## olivine LFP, element: Li
PBEsol with each end's own U and V results
PBEsol+U+V average voltage for complete lithium deintercalation: 3.38 V